First-principles data

We ran CCSD(T)//ωB97X-D3(BJ) on the gas-phase dissociative ionization e⁻ + Mo(OMe) → Mo⁺ + OCH3 + 2 e⁻ (remark: not checked against measurements) and found that its thermochemical threshold energy at 0 K is 10.15 eV.
We ran transition-state theory with Eckart tunneling on ωB97M-V//ωB97X-D3(BJ) on the reaction Rh(CH2CHCH2)(CO)2(g) + SiH4(g) → Rh(SiH3)(CO)2(g) + CH3CHCH2(g) (remark: not checked against measurements) and found that its log10 of the rate constant in cm³ molecule⁻¹ s⁻¹ (100 °C, high-pressure limit) is -20.5, its log10 of the rate constant in cm³ molecule⁻¹ s⁻¹ (200 °C, high-pressure limit) is -18.9, its log10 of the rate constant in cm³ molecule⁻¹ s⁻¹ (300 °C, high-pressure limit) is -17.9 and its log10 of the rate constant in cm³ molecule⁻¹ s⁻¹ (400 °C, high-pressure limit) is -17.1.
When the dissociation of adsorbed RuO4 into adsorbed RuO3 and O on O-precovered Ru(0001) (5.9 O atoms per nm²) (cell cross-section 1.02 nm^2) is calculated with harmonic transition-state theory on optB88-vdW//rev-vdW-DF2 (remark: the same calculation in rev-vdW-DF2 missed its lab check on clean surfaces' barriers; a bond is so stretched that an adsorbate may be little more than its pieces; an adsorbed state may be short-lived; a ligand has nearly left the adsorbed molecule; no saddle was found on the path; may be too fast, as any rise to the separated fragments isn't counted), the log10 of the forward rate constant in s⁻¹ (200 °C) is 13.0, the log10 of the forward rate constant in s⁻¹ (300 °C) is 13.1 and the log10 of the forward rate constant in s⁻¹ (400 °C) is 13.1.
When an O atom (bonded to 2 Ga and 1 Zn; 2.67 Å from the defect) at an O vacancy holding one H (charge -1; as H on metal; the missing O was bonded to 1 In and 2 Ga; nearest metals Ga at 1.8 Å, Ga at 2.0 Å, Ga at 2.8 Å, In at 3.0 Å and Zn at 3.3 Å) in amorphous In-Ga-Zn-O (In:Ga:Zn = 1:3:2) is calculated with HSE06 on r²SCAN geometries (remark: such values missed their lab check; a learned potential made the glass; metals trap two of the electrons, and in HSE06 such forms are almost never as stable as charge +1; includes a lasting rearrangement of the glass), the quadrupole coupling C_Q of ¹⁷O is 5.95 MHz.
When gaseous BCl3(NH3) is calculated with PBE0-D3(BJ), the dipole moment is 5.99 D, the HOMO energy is -8.08 eV, the calculated HOMO-LUMO gap is 7.05 eV, the zero-point energy is 128.0 kJ/mol, the standard entropy at 298 K is 331 J/(mol K) and the harmonic wavenumber of the strongest infrared band is 987 cm-1.
We ran B3LYP-D4/C-PCM with no outer waters on aqueous [Ga(H2P2O7)(H2O)4]⁺ (octahedral, singlet, ligand bound by 2 phosphoryl O, protonated at phosphoryl O ×2; ligand, in any protonation state: pyrophosphate) and found that its highest harmonic wavenumber is 3793 cm-1.
When the reaction Si-O + H2O → Si-OH + H-O of one molecule with one Si-O bond in amorphous phase of SiO2 (attack on Si bonded to 4 O, cleaving one typical 1.62 Å bond to O that bridges 2 Si at 128°) is calculated with PBE0-D3(BJ) on r²SCAN+rVV10 geometries (remark: barely checked against measurements; a learned potential made the glass; probably about 0.2 eV too low, to judge by coupled cluster on molecules), the transition-state energy (relative to the free gas and the empty glass) is 1.27 eV and the activation barrier (from the molecule's lowest state beside the bond) is 1.52 eV.
We ran transition-state theory on optB88-vdW//r²SCAN+rVV10 on the reaction O-H* + RuCpEt(CO)2 → O-Ru(C5H5)(CO)2* + C2H6 (RuCpEt(CO)2 = dicarbonyl(cyclopentadienyl)(ethyl)ruthenium) on hydroxylated m-ZrO2(-111), bridging OH coverage 4.5 nm⁻² (at a gas pressure of 10 Pa, in a 1.33 nm² simulation cell) (remark: r2SCAN+rVV10 missed its lab check on sticking probabilities; the saddle may be that of another motion; with estimated vibrations) and found that its log10 of the rate constant of the reaction from the adsorbed state in s⁻¹ (250 °C) is -1.5.
When Ruddlesden-Popper Sr3Ti2O7 ((001) film at +0.5% biaxial strain, space group I4/mmm) is calculated with r²SCAN+rVV10 (remark: not checked against measurements), the strain energy relative to the stress-free cell is 7.7 meV per formula unit and the mean in-plane stress (positive if tensile) is 1.6 GPa.
We ran RPBE on r²SCAN geometries on cobalt diffusing interstitially in TiB2 (space group P6/mmm, hexagonal) (remark: not checked against measurements) and found that its migration barrier (within the (001) plane) is 0.23 eV and its migration barrier (in all three dimensions) is 1.71 eV.
We ran harmonic transition-state theory on RPBE//rev-vdW-DF2 on the CH3CC* → CH2CC* + H* step on ruthenium/silicon-terminated CsCl-type RuSi(110) and found that its log10 of the forward rate constant in s⁻¹ (200 °C) is -1.3, its log10 of the forward rate constant in s⁻¹ (300 °C) is 1.1, its log10 of the forward rate constant in s⁻¹ (400 °C) is 2.7 and its log10 of the backward rate constant in s⁻¹ (300 °C, per site at unit coverages) is 4.9.
We ran rev-vdW-DF2 on SiO(ads) → O(ads) + Si(ads) on CoSi(100) (Co/Si termination) and found that its O-Si distance in the transition state (breaking bond) is 2.83 Å, its magnitude of the transition state's imaginary frequency (rigid slab) is 27 cm-1, its net Bader charge on the adsorbate in the transition state is -1.02 e and its zero-point correction to the forward barrier is -0.02 eV.
We ran rev-vdW-DF2 on the sublimation Ga2(tBu)4(C2H6NO)2(s) → Ga2(tBu)4(C2H6NO)2(g) (C2H6NO has SMILES CN(C)[O-]) (molecular crystal, SG P-1, 2 f.u./primitive cell) (remark: this method missed its lab check on differences between like compounds; this functional's sublimation energies depend on the pseudopotentials) and found that its static sublimation energy (no vibrations) is 146.9 kJ/mol, its sublimation enthalpy at 298 K (estimated as the static energy minus 2RT) is 141.9 kJ/mol, its energy to separate the crystal into unrelaxed molecules is 149.4 kJ/mol and its energy change of a free molecule on relaxing from its shape in the crystal is -2.5 kJ/mol.
When H at an interstitial site in amorphous In-Ga-Zn oxide (In:Ga:Zn = 3:1:2 at. ratio) (Fermi level at the conduction band edge, relative to ½H2) is calculated with HSE06 (relaxed in HSE06) (remark: a learned potential made the glass; not checked against measurements), the standard deviation over samples of the formation energy at the most stable site (charge +1) is 0.10 eV and the standard deviation over samples of the formation energy at the most stable site (charge -1, counting only the hydride at -1) is 0.18 eV.
We ran HSE06 on the hydrogen–hydrogen complex (H_i–H_i) in hexagonal La2O3 (ground-state configuration in each charge state) (remark: not checked against measurements) and found that its relaxation volume (charge +2, Fermi level at the valence band top) is 17.9 Å³, its relaxation volume (charge +2, Fermi level at the conduction band bottom) is 19.6 Å³, its slope of the formation energy with tensile biaxial strain in the (001) plane (charge +2, Fermi level at the valence band top) is -72 meV/%, its slope of the formation energy with tensile strain under uniaxial stress along [100] (charge +2, Fermi level at the valence band top, minimum over orientations) is -19 meV/% and its slope of the formation energy with tensile strain under uniaxial stress along [100] (charge +2, Fermi level at the valence band top, maximum over orientations) is 2 meV/%.
When an O atom (bonded to 4 In and 1 Zn at 1.97 to 2.55 Å) in amorphous In-Ga-Zn-O (In:Ga:Zn = 5:1:6) (quenched, defect-free, sample ID 1) is calculated with LAK on r²SCAN geometries (remark: such values missed their lab check; a learned potential made the glass), the quadrupole coupling C_Q of ¹⁷O is -1.64 MHz.